First-principles data

crystal, case, method, remark, result
amorphous InGaZnO4, "O atom (bonded to 2 Ga and 1 Zn; 3.26 Å from the defect) at interstitial H (charge +1; as a hydroxyl; nearest metals In at 2.6 Å, In at 2.6 Å, In at 2.8 Å, Ga at 3.3 Å and In at 3.3 Å)", LAK on r2SCAN geometries, such values missed their lab check; a learned potential made the glass, oxygen-17 quadrupolar coupling C_Q 5.58 MHz
"In-Ga-Zn oxide (amorphous, 2:1:2 metal atomic ratio)", "O atom (bonded to 2 In, 1 Ga and 1 Zn; 2.91 Å from the defect) at interstitial H (charge -1; as a hydroxyl; nearest metals Ga at 2.3 Å, In at 2.4 Å, In at 2.6 Å, Zn at 2.7 Å and In at 2.9 Å)", DFT-r2SCAN, "such values missed their lab check; a learned potential made the glass; metals trap two of the electrons, and in HSE06 such forms are almost never as stable as charge +1", oxygen-17 quadrupolar coupling C_Q 1.19 MHz; EFG tensor asymmetry 0.80
non-crystalline Ga-Zn oxide of metal composition Ga:Zn = 1:1, "O atom (bonded to 2 Ga and 1 Zn; 3.22 Å from the defect) at interstitial H (charge +1; as a hydroxyl; nearest metals Zn at 2.3 Å, Zn at 2.4 Å, Zn at 2.5 Å, Zn at 2.8 Å and Zn at 3.2 Å)", DFT-r2SCAN, such values missed their lab check; a learned potential made the glass, oxygen-17 quadrupolar coupling C_Q 4.46 MHz; EFG tensor asymmetry 0.41
"In-Ga-Zn oxide (amorphous, 5:1:3 metal atomic ratio)", "O atom (bonded to 3 In and 1 Zn; 2.98 Å from the defect) at interstitial H (charge +1; as a hydroxyl; nearest metals In at 2.5 Å, In at 2.6 Å, In at 2.7 Å, In at 2.7 Å and In at 3.0 Å)", HSE06 on r2SCAN geometries, such values missed their lab check; a learned potential made the glass, oxygen-17 quadrupolar coupling C_Q -2.54 MHz
"In-Ga-Zn oxide (amorphous, 4:2:3 metal atomic ratio)", "O atom (bonded to 2 In and 2 Zn; 3.54 Å from the defect) at interstitial H (charge +1; as a hydroxyl; nearest metals Zn at 2.5 Å, In at 2.6 Å, Ga at 2.6 Å, In at 3.3 Å and Ga at 3.4 Å)", DFT-r2SCAN, such values missed their lab check; a learned potential made the glass; includes a lasting rearrangement of the glass, oxygen-17 quadrupolar coupling C_Q 2.28 MHz; EFG tensor asymmetry 0.09
In₂O₃ (amorphous), "O atom (bonded to 4 In; 3.69 Å from the defect) at interstitial H (charge -1; as a hydroxyl; nearest metals In at 2.9 Å, In at 2.9 Å, In at 2.9 Å, In at 3.0 Å and In at 3.0 Å)", HSE06 on r2SCAN geometries, "such values missed their lab check; a learned potential made the glass; it may ionize in a larger cell; metals trap two of the electrons, and in HSE06 such forms are almost never as stable as charge +1; includes a lasting rearrangement of the glass", oxygen-17 quadrupolar coupling C_Q -2.98 MHz
amorphous In-Ga-Zn oxide (In:Ga:Zn = 10:1:1), "O atom (bonded to 3 In; 3.26 Å from the defect) at an O vacancy holding two H (charge 0; as two H on metals; the missing O was bonded to 3 In and 1 Zn; nearest metals In at 2.1 Å, In at 2.2 Å, Zn at 2.3 Å, In at 3.1 Å and In at 3.2 Å)", DFT-r2SCAN, such values missed their lab check; a learned potential made the glass, oxygen-17 quadrupolar coupling C_Q 3.76 MHz; EFG tensor asymmetry 0.65
amorphous In-Ga-Zn oxide (In:Ga:Zn = 2:1:1), "O atom (bonded to 2 In, 1 Ga and 1 Zn; 2.94 Å from the defect) at an O vacancy (charge 0; the missing O was bonded to 1 In, 1 Ga and 1 Zn; nearest metals Ga at 1.4 Å, In at 1.8 Å, Zn at 2.0 Å, In at 3.6 Å and In at 3.8 Å)", LAK on r2SCAN geometries, such values missed their lab check; a learned potential made the glass, oxygen-17 quadrupolar coupling C_Q 0.86 MHz
Ga₂O₃ (amorphous), "O atom (bonded to 3 Ga at 1.84 to 1.87 Å), defect-free, quenched sample 4", LAK on r2SCAN geometries, such values missed their lab check; a learned potential made the glass, oxygen-17 quadrupolar coupling C_Q 5.41 MHz
amorphous In-Ga oxide (In:Ga = 1:1), "O atom (bonded to 3 In and 1 Ga; 3.01 Å from the defect) at interstitial H (charge +1; as a hydroxyl; nearest metals Ga at 2.4 Å, In at 2.6 Å, In at 2.6 Å, In at 2.9 Å and In at 3.2 Å)", DFT-r2SCAN, such values missed their lab check; a learned potential made the glass, oxygen-17 quadrupolar coupling C_Q -2.70 MHz; EFG tensor asymmetry 0.67
non-crystalline In-Zn oxide of metal composition In:Zn = 1:5, "O atom (bonded to 4 Zn; 2.97 Å from the defect) at an O vacancy (charge +2; the missing O was bonded to 3 In and 2 Zn; nearest metals In at 2.5 Å, In at 2.5 Å, Zn at 2.5 Å, In at 2.6 Å and Zn at 2.7 Å)", LAK on r2SCAN geometries, such values missed their lab check; a learned potential made the glass, oxygen-17 quadrupolar coupling C_Q 4.06 MHz
amorphous In-Ga-Zn oxide (In:Ga:Zn = 2:2:1), "O atom (bonded to 1 In, 2 Ga and 1 Zn; to 1 In, 1 Ga and 1 Zn without the defect; 2.62 Å from the defect) at interstitial H (charge -1; as a hydroxyl; nearest metals Ga at 2.4 Å, Zn at 2.4 Å, Ga at 2.6 Å, In at 2.8 Å and Zn at 2.9 Å)", DFT-r2SCAN, "such values missed their lab check; a learned potential made the glass; it may ionize in a larger cell; metals trap two of the electrons, and in HSE06 such forms are almost never as stable as charge +1", oxygen-17 quadrupolar coupling C_Q -3.09 MHz; EFG tensor asymmetry 0.34
"In-Ga-Zn oxide (amorphous, 3:1:2 metal atomic ratio)", "O atom (bonded to 2 In and 2 Zn; 3.43 Å from the defect) at interstitial H (charge -1; as a hydroxyl; nearest metals Ga at 2.4 Å, In at 2.6 Å, In at 2.7 Å, Zn at 3.3 Å and In at 3.6 Å)", HSE06 on r2SCAN geometries, "such values missed their lab check; a learned potential made the glass; it may ionize in a larger cell; metals trap two of the electrons, and in HSE06 such forms are almost never as stable as charge +1", oxygen-17 quadrupolar coupling C_Q 2.15 MHz
amorphous In-Ga-Zn oxide (In:Ga:Zn = 5:1:6), "O atom (bonded to 4 Zn; 3.46 Å from the defect) at an O vacancy (charge +2; the missing O was bonded to 2 In and 1 Zn; nearest metals Zn at 2.1 Å, In at 2.4 Å, In at 2.4 Å, Zn at 3.0 Å and In at 3.3 Å)", LAK on r2SCAN geometries, such values missed their lab check; a learned potential made the glass; includes a lasting rearrangement of the glass, oxygen-17 quadrupolar coupling C_Q 1.39 MHz
amorphous In-Ga oxide (In:Ga = 1:2), "O atom (bonded to 1 In and 3 Ga; 3.57 Å from the defect) at interstitial H (charge -1; as a hydroxyl; nearest metals Ga at 2.3 Å, Ga at 2.5 Å, In at 2.7 Å, Ga at 2.9 Å and In at 3.1 Å)", DFT-r2SCAN, "such values missed their lab check; a learned potential made the glass; metals trap two of the electrons, and in HSE06 such forms are almost never as stable as charge +1", oxygen-17 quadrupolar coupling C_Q 3.44 MHz; EFG tensor asymmetry 0.75
"In-Ga-Zn oxide (amorphous, 4:1:1 metal atomic ratio)", "O atom (bonded to 4 In; 3.42 Å from the defect) at an O vacancy holding one H (charge -1; as H on metal; the missing O was bonded to 2 In and 1 Ga; nearest metals In at 1.7 Å, In at 1.8 Å, In at 2.1 Å, In at 3.0 Å and In at 3.6 Å)", LAK on r2SCAN geometries, "such values missed their lab check; a learned potential made the glass; it may ionize in a larger cell; metals trap two of the electrons, and in HSE06 such forms are almost never as stable as charge +1; the sign means little, as η is near 1", oxygen-17 quadrupolar coupling C_Q 2.77 MHz
amorphous In-Ga-Zn oxide (In:Ga:Zn = 1:1:4), "O atom (bonded to 1 In and 3 Zn; 3.00 Å from the defect) at an O vacancy (charge 0; the missing O was bonded to 4 Zn; nearest metals Zn at 1.5 Å, Zn at 1.8 Å, Zn at 1.9 Å, Zn at 2.8 Å and Zn at 3.3 Å)", HSE06 on r2SCAN geometries, such values missed their lab check; a learned potential made the glass, oxygen-17 quadrupolar coupling C_Q 2.52 MHz
amorphous In-Zn oxide (In:Zn = 1:1), "O atom (bonded to 3 In; to 4 In without the defect; 2.84 Å from the defect) at interstitial H (charge -1; as H on metal; nearest metals In at 1.7 Å, In at 1.9 Å, In at 2.7 Å, In at 2.8 Å and In at 3.4 Å)", HSE06 on r2SCAN geometries, such values missed their lab check; a learned potential made the glass; usually not the lowest form at this charge, oxygen-17 quadrupolar coupling C_Q 4.16 MHz
"In-Ga-Zn oxide (amorphous, 1:3:6 metal atomic ratio)", "O atom (bonded to 1 In, 1 Ga and 2 Zn; 3.28 Å from the defect) at an O vacancy (charge +2; the missing O was bonded to 1 In and 3 Zn; nearest metals Zn at 2.2 Å, In at 2.4 Å, Zn at 2.8 Å, Ga at 3.0 Å and Zn at 3.0 Å)", LAK on r2SCAN geometries, such values missed their lab check; a learned potential made the glass, oxygen-17 quadrupolar coupling C_Q 1.53 MHz
"In-Ga-Zn oxide (amorphous, 3:2:1 metal atomic ratio)", "O atom (bonded to 1 In, 1 Ga and 1 Zn; 2.90 Å from the defect) at an O vacancy holding one H (charge +1; as H on metal; the missing O was bonded to 2 In and 2 Ga; nearest metals Ga at 2.1 Å, In at 2.2 Å, In at 2.2 Å, Ga at 2.4 Å and In at 3.5 Å)", HSE06 on r2SCAN geometries, such values missed their lab check; a learned potential made the glass, oxygen-17 quadrupolar coupling C_Q 4.79 MHz
amorphous In-Ga-Zn oxide (In:Ga:Zn = 1:2:1), "O atom (bonded to 1 In and 2 Ga; 3.18 Å from the defect) at interstitial H (charge -1; as a hydroxyl; nearest metals Zn at 2.3 Å, Zn at 2.4 Å, Ga at 2.5 Å, In at 2.7 Å and In at 3.0 Å)", HSE06 on r2SCAN geometries, "such values missed their lab check; a learned potential made the glass; metals trap two of the electrons, and in HSE06 such forms are almost never as stable as charge +1", oxygen-17 quadrupolar coupling C_Q 5.47 MHz
amorphous In-Ga oxide (In:Ga = 3:1), "O atom (bonded to 4 In; 3.38 Å from the defect) at interstitial H (charge -1; as H on metal; nearest metals In at 1.8 Å, In at 2.2 Å, In at 2.5 Å, In at 3.0 Å and In at 3.1 Å)", DFT-r2SCAN, such values missed their lab check; a learned potential made the glass; usually not the lowest form at this charge, oxygen-17 quadrupolar coupling C_Q 3.05 MHz; EFG tensor asymmetry 0.54
amorphous In-Zn oxide (In:Zn = 1:3), "O atom (bonded to 1 In and 3 Zn at 1.95 to 2.25 Å), defect-free, quenched sample 3", r2SCAN with semicore states, such values missed their lab check; a learned potential made the glass, oxygen-17 quadrupolar coupling C_Q -1.11 MHz
"In-Ga-Zn oxide (amorphous, 1:3:2 metal atomic ratio)", "O atom (bonded to 2 Ga and 1 Zn; 3.35 Å from the defect) at an O vacancy (charge +2; the missing O was bonded to 1 In, 1 Ga and 1 Zn; nearest metals Zn at 2.4 Å, In at 2.9 Å, Ga at 3.2 Å, Ga at 3.3 Å and Ga at 3.4 Å)", DFT-r2SCAN, such values missed their lab check; a learned potential made the glass, oxygen-17 quadrupolar coupling C_Q 6.56 MHz; EFG tensor asymmetry 0.29
non-crystalline In-Zn oxide of metal composition In:Zn = 5:1, "O atom (bonded to 3 In at 2.08 to 2.19 Å), defect-free, quenched sample 2", DFT-r2SCAN, such values missed their lab check; a learned potential made the glass, oxygen-17 quadrupolar coupling C_Q 4.15 MHz; EFG tensor asymmetry 0.70